Simulation summary

- ordered Al0.75Ga0.25P (P-43m), ε_[001] = -1.5%, uniaxial: HSE06@PBE calculated E_g 2.16 eV
- HfSnS2Se2 (P3m1), +2% biaxial strain parallel to (0001), zero out-of-plane strain: rev-vdW-DF2 (remark: doubtful) calculated E_g 0.32 eV
- Bi3Sb (Cm): DFT-PBE calculated E_g 0.00 eV
- B2 rubidium chloride, biaxially strained by +0.5% in the (110) plane: HSE06@PBE calculated E_g 6.40 eV [measured: unstrained RbCl (rocksalt, Fm-3m): band gap 8.2 eV (80 K, direct, Γ15(3/2)-Γ1 interband threshold, optical absorption)]
- ScTaO4 (P-4m2): GW (G₀W₀@PBE) calculated E_g 3.95 eV
- InB7N8 (Cm): WC calculated E_g 0.00 eV
- Ti2CrN3 (P-3m1): WC calculated E_g 0.00 eV
- SnS2 (tin disulfide), nanosheet: DFT-PBE calculated E_g 1.56 eV
- ScRe5Sn2C2 (I4/mmm), at the lattice parameters of ScMn5Sn2C2: DFT-PBE calculated E_g 0.00 eV
- ilmenite-type magnesium metastannate (R-3): HSE06@PBE calculated E_g 4.41 eV [measured: MgSnO3 (phase not stated): optical gap 3.38 eV (film, direct allowed, spray-deposited from 1:1 Mg:Sn solution, annealed at 500 C, Tauc plot)]
- NaCa2LaTi4O12 (P-42m), biaxially strained by -0.8% in the (100) plane: DFT-PBE calculated E_g 1.92 eV
- HfNb4C5 (R-3m), biaxially strained by +2.4% in the (0001) plane: DFT-PBEsol calculated E_g 0.00 eV